Calculated properties

Calculations on CdZn₃Pt₄Ba₄ (space group Imm2) with r²SCAN yield a mean interatomic distance between cadmium and its 3 nearest neighbouring atoms of 2.711 Å.